Calculated properties

According to r²SCAN+SOC, a neutral Cu-on-Au antisite (CuAu) in tetragonal AuCu<sub>3</sub>Zn<sub>4</sub> (P4/mmm) (32-atom supercell, elemental reference states) (remark: doubtful: it includes the strain energy of another functional's geometry) has a ΔE<sub>f</sub> of 0.38 eV.